Simulation summary

V2Nd2O7 (Fd-3m, No. 227) was studied in PET-OMat-S (machine-learned potential), where its average volume per atom equals 12.6 Å^3/atom.